DFT results

| crystal | symmetry | functional | remark | isotropic aggregate VP [km s⁻¹] | polycrystalline shear wave velocity [km s⁻¹] | ΘD (elastic) [K] |
|---|---|---|---|---|---|---|
| InAl₃GaBP₆ | No. 8 | MACE-MPA-0 (machine-learned potential) | - | 6.667 | 3.544 | 433.0 |
| MnFe₂Ge | No. 216 | r²SCAN | doubtful | 4.727 | 1.987 | 287.3 |
| B3 beryllium telluride | - | r²SCAN | - | 4.815 | 2.918 | 339.5 |
| Nb₄Mo₂Si₃Ge | No. 38 | PBEsol | - | 6.941 | 3.951 | 526.8 |